{"formula": "MgMnRh₂", "sg": "Fm3̄m", "case": "lattice fixed to that of MgTaRh₂", "xc": "BLYP", "net magnetic moment μ [μ_B/atom]": 1.04}
{"formula": "CdHgSi₂P₄", "sg": "I4̄", "xc": "HISS", "computed smallest direct gap [eV]": 2.271, "hole conductivity effective mass (directional harmonic mean) [m_e]": 0.310}
{"formula": "Sr₂Pd₃CuBi₄", "sg": "P4̄m2", "case": "ε_[100] = -2.4%, uniaxial", "xc": "HSE", "average volume per atom [Å^3/atom]": 25.2}
{"formula": "WTaMoCo₅", "sg": "Cm", "xc": "GGA-PBEsol", "average Co-site bond length (12 nearest neighbors) [Å]": 2.574}
{"formula": "CaIrO3-type dimanganese trioxide", "measured": "Mn2O3 (phase not stated): density = 5 g/cm³", "xc": "r²SCAN", "ρ_calc [g cm⁻³]": 5.530, "⟨dNN⟩ [Å]": 1.961, "lattice parameter a [Å]": 2.853, "lattice constant b [Å]": 9.439, "unit-cell parameter c [Å]": 7.041, "Mn-site bond distance averaged over the first neighbor shell [Å]": 2.126}
{"formula": "Hf₂CoNiSi₄", "sg": "Pm", "xc": "SevenNet-l3i5 (machine-learned potential)", "average volume per atom [Å^3/atom]": 14.3}
{"formula": "YbMnIn₅", "sg": "P4/mmm", "xc": "LAK", "remark": "4f moments left out", "net magnetic moment μ [μ_B/atom]": 0.53}
{"formula": "BaSnAs", "sg": "P2₁/m", "xc": "r²SCAN", "formation enthalpy [eV atom⁻¹]": -0.75}
{"formula": "Rh4Pt", "sg": "R-3m", "xc": "GGA-PBEsol", "formation enthalpy [eV atom⁻¹]": 0.00}
{"formula": "Na₂Li₂TiS₂O₂", "sg": "C2/m", "case": "under 12 GPa", "xc": "r²SCAN", "lattice parameter a [Å]": 11.11, "lattice constant b [Å]": 3.152, "unit-cell parameter c [Å]": 7.464, "ρ_calc [g cm⁻³]": 3.164, "⟨dNN⟩ [Å]": 2.033, "distance from oxygen to the closest atom in its first coordination shell [Å]": 1.798}
{"formula": "InAl₅SbAs₅", "sg": "P3m1", "case": "under 4 GPa", "xc": "LAK", "optical absorption threshold at 10 per micron [eV]": 3.171, "reflectance at 589 nm [%]": 27.70, "refractive index at 589 nm": 3.222, "extinction coefficient κ (λ = 589 nm)": 0.026, "refractive index at 193 nm": 1.498, "extinction coefficient κ (λ = 193 nm)": 2.748}
{"formula": "YbPdAs", "sg": "P6̄2m", "case": "under 6 GPa", "xc": "r²SCAN", "ρ_calc [g cm⁻³]": 10.99}